DFT results

At the ωB97X-D3(BJ) level, gaseous ZrCl2(NMe2)2⁺ (doublet, cation of: dichlorobis(dimethylamido)zirconium) shows a θ_N-Zr-N of 95 deg.